First-principles data

| Formula | Space group | Functional | Result |
|---|---|---|---|
| SCl2 | P21 | r2SCAN+D4 | volume 28.7 Å³/atom |
| Na$_3$LiRe$_4$O$_{16}$ | No. 10 | HSE06 | magnetic moment 0.00 μB/atom |
| Ra$_2$SeBr$_2$ | No. 164 | r2SCAN+rVV10 | formation energy -2.34 eV/atom |
| Rb5Te3 | I4/m | r2SCAN+rVV10 | formation energy -1.18 eV/atom |